Simulation summary

According to HSE06, Rb4ClBr3 (Pm-3m) has an elastic modulus C44 of 4.53 GPa, a Hill-averaged Poisson ratio of 0.275, a polycrystalline longitudinal elastic wave velocity v_l of 2.690 km s⁻¹, an isotropic aggregate V_S of 1.499 km s⁻¹ and a Debye temperature from elastic constants of 144.0 K.

According to optB88-vdW, Lu4S3O4 (Amm2) has a hole effective mass m_h* harmonically averaged over directions of 0.794 m₀.

According to PBEsol, ordered W1.5Mo1.5Al (R32) has an average volume per atom of 15 A^3/atom.

At the r2SCAN level, VMoCr2N4 (P3m1) (+0.8% biaxial strain in the (0001) plane) shows an average volume per atom of 9 A^3/atom.